Simulation summary

When the Ia-3 phase of In₂O₃ with sulfur incorporated at 2.08% of its oxygen sites (9.5×10²⁰ dopants per cm³) (neutral dopants in a periodic supercell, undoped r2SCAN lattice parameters, without SOC) is calculated with r2SCAN meta-GGA (remark: not checked against measurements), the number of free carriers per dopant atom in the host bands is 0.00.

When gallium-site titanium in GaP (q = +1) is calculated with r2SCAN meta-GGA (remark: such values missed their lab check, which had only other elements; one k-point can split like atoms by about 0.3 eV), the initial-state P 2p core-level shift (CLS) in binding energy vs. pristine bulk, mean over 4 atoms 2.4 Å from the defect centre is 0.19 eV and the initial-state Ga 2p core-level shift (CLS) in binding energy vs. pristine bulk, mean over 12 atoms 3.9 Å from the defect centre is 0.36 eV.

We ran r²SCAN with HSE06 band edges on bismuth-site iridium in Aurivillius-phase Ta₂Bi₂SrO₉ (Cmc2₁, orthorhombic) (remark: spin-orbit coupling matters here, and is left out; less sure for a partly filled d or f shell; a charge may not be stable; the host's gap is unsure) and found that its transition level ε(1−/2−) measured from the VBM is 3.30 eV and its transition level ε(1−/2−) measured down from the CBM is 0.47 eV.

We ran HSE06 hybrid DFT on Sc on Hf's site next to W on Hf's site in monoclinic HfO2 (P21/c) (charge +2, spin 1/2, about C1 symmetry, nucleus: O with 2 Hf at 2.14 to 2.25 Å and 1 Sc at 2.18 Å, with the most spin) and found that its p-projected spin magnetization within the atom's PAW sphere is 0.669 electrons.

When In on Al's site near the interface of Al2O3 on As-terminated In0.5Ga0.5As(001) (5.1 Å into the amorphous Al2O3 from interface 1, the upper As-terminated (001) face of In0.5Ga0.5As against Al2O3, at a site bonded to 5 O) is calculated with HSE06 hybrid DFT (remark: one site in one model), the net spin moment, q = 0 is 0.00 μ_B, the d(In–O), shortest bond of the In atom, q = 0 is 2.009 angstrom and the net atomic charge on the In atom from IAO population analysis, charge state 0 is 1.33 e.

We ran ωB97X-D3(BJ) on Rh(CH₃)₃F₃ + Al(CH₃)₃ → Rh(CH₃)₄F₂ + Al(CH₃)₂F (gas-phase ligand exchange) (remark: a species has a lower, rearranged form) and found that its reaction entropy ΔS_r (298 K, 1 bar) is -16.6 J/(mol K) and its ΔZPVE from reactants to products is 14.2 kJ/mol.

When the reaction Ti(CH3CH(CH2)O)(CH3CH(CH3)O)3* → Ti(CH3CH(CH3)O)3* + CH3CH(CH2)O* on Si/Ti-terminated Ti5Si3(0001) is calculated with RPBE//rev-vdW-DF2 (remark: this method puts whole depositions too far uphill; the program warned about an electronic state), the energy of reaction with all species adsorbed separately is -1.06 eV.

We ran rev-vdW-DF2 on H substituting for one Si atom in the outermost atomic layer of Si-terminated ZrSi₂(021) (axes c < a < b, H sits at the side of the vacancy, whose formation is included) and found that its H height above the topmost atoms of the clean surface is 0.01 angstrom, its deviation of the hydrogen atom from the regular lattice position is 1.81 angstrom, its H–Zr NN distance is 2.07 angstrom, its Bader charge of the hydrogen atom is -0.54 e and its largest atomic displacement in the host lattice is 0.19 angstrom.

We ran r²SCAN+rVV10//rev-vdW-DF2 on SiI₂OH(ads) → SiI₂(ads) + OH(ads) on Mo₅Si₃(110) with Si termination (remark: the same calculation in rev-vdW-DF2 missed its lab check) and found that its forward barrier E_a,fwd, referenced to the adsorbed reactant is 0.59 eV.

We ran LAK on r²SCAN geometries on a Ga atom (bonded to 4 O; to 5 O without the defect; 2.86 Å from the defect) at an O vacancy with one H 3.9 Å away (charge -1; as H on metal; the missing O was bonded to 2 Ga and 2 Zn; the metals nearest to the vacant site are Ga at 1.4 Å, Ga at 1.7 Å, Ga at 2.1 Å, Ga at 3.0 Å and Ga at 3.6 Å) in non-crystalline Ga-Zn oxide of metal composition Ga:Zn = 5:1 (remark: such values missed their lab check; a learned potential made the glass; metals trap two of the electrons) and found that its ⁷¹Ga C_Q is 21.1 MHz.

We ran HSE06 hybrid DFT on an interstitial platinum atom in Zn₃MgSe₄ (P-43m, cubic) (atomically ordered alloy) and found that its d_NN(Pt–Se) at q = +2 is 2.57 angstrom, its d_NN(Pt–Se) at q = +1 is 2.33 angstrom and its d_NN(Pt–Zn) at q = 0 is 2.37 angstrom.

We ran LAK on r²SCAN geometries on an In atom (with a share of the trapped electrons; neighbours O at 2.14, 2.23 and 2.24 Å; nearest metal In at 2.93 Å; 2.0 Å from the defect) at an O vacancy with one H 3.7 Å away (charge -1; as H on metal; the missing O was bonded to 1 In and 2 Ga; the metals nearest to the vacant site are In at 1.5 Å, In at 2.0 Å, In at 2.4 Å, In at 3.3 Å and Ga at 3.3 Å) in non-crystalline In-Ga oxide of metal composition In:Ga = 1:1 (remark: such values missed their lab check, which had only other elements; a learned potential made the glass; it may ionize in a larger cell; metals trap two of the electrons, and in HSE06 such forms are almost never as stable as charge +1) and found that its ¹¹⁵In NQCC (C_Q) is -275 MHz and its EFG tensor asymmetry is 0.23.

We ran r2SCAN meta-GGA on hafnium-site copper in zircon-type HfSiO₄ (charge -3, atom: O with 1 Si at 1.60 Å, 1 Hf at 2.11 Å and 1 Cu at 2.18 Å, 2.2 Å from the defect) and found that its ground-state Bader charge of O is -1.48 e and its Bader charge difference Δq of O (defective minus pristine crystal) is 0.01 e.

When the oxygen vacancy next to gallium-site calcium in beta-Ga₂O₃ (O site with 3 Ga neighbours at a mean 1.91 Å and Ga site with 6 O neighbours at a mean 2.00 Å, magnetic moment 0 μ_B at q = +1 and 1 μ_B at q = 0) is calculated with DD-r²SCAN (remark: one charge is never the lowest (negative U); one vibration describes it poorly; the host also self-traps holes; from an extrapolated curve; such barriers missed their lab check, and real ones can be far lower), the Marcus hole-capture barrier, q = 0 is 0.37 eV.

When the reaction N2O* → N2* + O* on Ir(111) precovered with 7.8 Cl per nm² (1.03 nm² cell) is calculated with harmonic transition-state theory on r²SCAN+rVV10//rev-vdW-DF2 (remark: the same calculation in rev-vdW-DF2 missed its lab check on clean surfaces' barriers; the layer rearranges into a higher form than its reference, and a lower one may exist; the search may have missed a lower arrangement of the layer), the log10 of the forward rate constant in s⁻¹ at 200 °C is 6.2, the log10 of the forward rate constant in s⁻¹ at 300 °C is 6.9, the log10 of the forward rate constant in s⁻¹ at 400 °C is 7.3, the log10 k_b (s⁻¹ per site, unit coverages) at 300 °C is -6.2 and the log10 of the reactive sticking probability at 300 °C, assuming no blocking by the layer is -5.6.

When the reaction Ru(C2H5)Cp(CO)2* → Ru(cyclo[CCHCHCHCH])(C2H5)(CO)2* + H* on Ru(0001) precovered with 7.5 CO per nm² (1.59 nm² cell) is calculated with rev-vdW-DF2 (remark: this method missed its lab check on clean surfaces' barriers), the forward barrier E_a,fwd, referenced to the adsorbed reactant is 0.50 eV, the apparent activation energy relative to the gas-phase reactant is -1.99 eV and the coverage-induced shift of the transition-state energy from its clean-surface value, both relative to the gas phase is 0.63 eV.